{"compound": "aqueous cleavage of the Ge-Ge bond of GeH2-Ge on an edge of a ten-atom cage cut from germanium and capped with H, as on a (100) face (a cluster model of germanium) by water", "system": "microsolvated by 3 additional waters, in pure water, direct adduct-free channel", "method": "PBE0-D3(BJ)/SMD//B3LYP-D4", "remark": "this method missed its lab check; in ωB97M-V/SMD it lies below a neighboring minimum, so is no barrier from that side", "Gibbs free energy of the second transition state (H transfer) relative to the separated reactants at 25 °C [kJ mol⁻¹]": 140.3}
{"compound": "hydroxylated α-Al2O3(0001), with 15.3 bridging OH per nm²", "system": "reaction O-H* + SiMe(NMe2)3 → O-SiMe(NMe2)2* + HNMe2 (first ligand exchange), 1.37 nm² cell", "method": "r2SCAN+rVV10", "saddle-point distance R(H···N) of the bond formed in the reaction [angstrom]": 1.03, "saddle-point distance R(Si···O) of the bond formed in the reaction [angstrom]": 1.93, "TS bond length of the scissile O-H bond [angstrom]": 2.07, "TS bond length of the scissile Si-N bond [angstrom]": 1.92}
{"compound": "amorphous multicomponent oxide with In, Ga and Zn cations in a mole ratio of 2:1:3", "system": "O atom (of a hydroxyl; neighbours Ga at 2.00 Å (which has 5 O), Zn at 2.04 Å (4 O), In at 2.35 Å (6 O); H at 0.974 Å; 0.97 Å from the defect) at interstitial H (charge +1; as a hydroxyl; nearest metals Ga at 2.4 Å, In at 2.5 Å, Zn at 2.6 Å, Zn at 2.7 Å and In at 3.2 Å), 1 eV line broadening, absolute energy scale set by the measured peak of ZnO", "method": "r2SCAN with half a core hole", "remark": "such values missed their lab check; a learned potential made the glass; includes a lasting rearrangement of the glass", "oxygen K-edge XAS onset (0.25 Mb cross-section threshold) [eV]": 533.81, "O K-edge XAS centroid (528–548 eV) [eV]": 540.35, "oxygen K-edge absorption peak energy (1st of 4 peaks) [eV]": 536.4, "O K-edge NEXAFS peak energy (2nd peak out of 4) [eV]": 538.9, "E_peak (O K-edge absorption, peak 3 of 4) [eV]": 540.9, "O K-edge XAS peak position (4th of 4 peaks) [eV]": 543.6}
{"compound": "hexagonal molybdenum(IV) telluride", "system": "Bi incorporated on the Mo sublattice (Bi_Mo)", "method": "DD-RSH-CAM", "remark": "spin-orbit coupling matters here, and is left out; a charge may not be stable; this method missed its lab check", "(+/0) donor level above the valence band [eV]": 0.30, "(+/0) donor level below the conduction band [eV]": 0.84, "(0/−) acceptor level above the valence band [eV]": 0.53, "(0/−) acceptor level below the conduction band [eV]": 0.61}
{"compound": "aqueous equilibrium [Co(C2H4NO2)2(H2O)2] + C2H4NO2⁻ ⇌ [Co(C2H4NO2)3]⁻ + 2 H2O", "system": "ligand, in any protonation state: glycinate", "method": "ωB97M-V/C-PCM//B3LYP-D4 with no outer waters", "remark": "the same calculation in ωB97M-V/SMD missed its lab check", "common logarithm of the equilibrium binding constant at 25 °C": 11.4}
{"compound": "B–N bond cleavage in B(NH₂)(OH)–NHB(NH₂)₂ (cluster model of BN) by aqueous HF with H₃O⁺", "system": "microsolvated by 3 additional H2O, c(preassociated etchant) = 1 mol/L, associative path", "method": "LC-ωPBE-D3(BJ)/SMD//B3LYP-D4", "remark": "this method missed its lab check; probably overstates the barrier, as another protonated group would leave first; rough, as its top isn't a saddle", "log10 of the per-bond transition state theory rate in s⁻¹ at 25 °C with 1 M preformed etchant complex": 0.3}
{"compound": "amorphous gallium-zinc oxide (2:1 Ga:Zn)", "system": "O atom (bonded to 2 Ga and 1 Zn; 2.79 Å from the defect) at an O vacancy holding two H (charge 0; as two H on metals; the missing O was bonded to 3 Ga; nearest metals Ga at 1.8 Å, Ga at 2.1 Å, Ga at 2.2 Å, Zn at 3.4 Å and Ga at 3.5 Å)", "method": "r2SCAN meta-GGA", "remark": "not checked against measurements; a learned potential made the glass; with the core hole its sign may differ", "initial-state O 1s core-level binding energy shift relative to the O average in the defect-free film [eV]": 0.27, "initial-state ΔBE(O 1s) vs. the same atom without the defect [eV]": -0.04}
{"compound": "hexagonal molybdenum monophosphide", "space_group": "P-6m2", "system": "unsupported (11-20) film with a thickness of 1.13 nm, made, thickness: 7 atomic layers, top-side adsorbate: ordered H at 5.6 atoms/nm², temperature: 300 K, transport direction: [1-100]", "method": "RPBE on rescaled r2SCAN geometries", "remark": "not checked against measurements; functionals differ widely on its moments", "width-normalised Sharvin conductance GSh/W [G₀/nm]": 3.40, "ballistic conductance normalised to cross-sectional area [×10¹⁵ S/m²]": 0.231, "ballistic conductance per area normalized to the bulk value": 0.387, "electrical conductivity normalized to the bulk value for the same constant relaxation time": 0.107, "relative contribution of the majority spin channel to the total ballistic conductance [%]": 57}
{"compound": "5 Mo(CO)₆ (g) + 6 SiH₃Cl (g) → Mo₅Si₃ (s) + 3 SiCl₂ (g) + 30 CO (g) + 9 H₂ (g)", "method": "r2SCAN+rVV10//rev-vdW-DF2", "remark": "this method missed its lab check, putting depositions too far uphill", "electronic energy change of the reaction, ΔE [eV]": 27.46, "reaction free energy at 200 °C with each gas at 1 bar [eV]": 5.04, "reaction free energy at 300 °C with each gas at 1 bar [eV]": 0.80, "reaction free energy at 400 °C with each gas at 1 bar [eV]": -3.40}
{"compound": "amorphous multicomponent oxide with In, Ga and Zn cations in a mole ratio of 3:2:1", "system": "O atom (bonded to 1 In and 2 Ga; to 2 In and 2 Ga without the defect; 2.54 Å from the defect) at an O vacancy (charge +2; the missing O was bonded to 1 In, 1 Ga and 2 Zn; nearest metals In at 2.2 Å, Zn at 2.3 Å, Ga at 2.5 Å, Zn at 2.6 Å and In at 3.6 Å)", "method": "LAK on r2SCAN geometries", "remark": "such values missed their lab check; a learned potential made the glass; includes a lasting rearrangement of the glass", "¹⁷O quadrupole coupling constant (C_Q) [MHz]": 5.96}
{"compound": "fcc Rh Σ3(112)[1-10] symmetric tilt GB with Ni solute", "system": "Rh-site substitution, solute areal density 5.65 nm⁻²", "method": "PBEsol + Landauer transport", "remark": "the same calculation in r2SCAN missed its lab check on pure metals' clean boundaries; the functionals differ widely on the added resistance; what a magnetic solute adds depends strongly on the functional; the functionals differ on the solute's moment; may not be converged; its magnetic state is unsure", "spin-up resistance-area product [fΩ m²]": 0.740, "RA_↓ [fΩ m²]": 0.740}
{"compound": "the 180° domain wall on (010) in polar orthorhombic (Pca21) Hf0.889Y0.056Nb0.056O2", "system": "with the tetragonal pattern kept and the polar layers in register, one random arrangement of 216 sites", "method": "r2SCAN+rVV10", "unit-cell parameter a in the single-domain state [angstrom]": 5.240, "lattice constant b (of a single domain) [Å]": 5.030, "c_single-domain [angstrom]": 5.054}